Calculated properties

Calculations on CaPbS2 (R-3m) with PBEsol yield a minimum optical phonon frequency ω_min at the Γ point (imaginary modes negative) of 75.52 1/cm and a mean electronic dielectric constant ε∞ of 7.737.
Calculations on YAl₄N₅ (#71) with PBEsol yield a computed energy gap of 1.47 eV.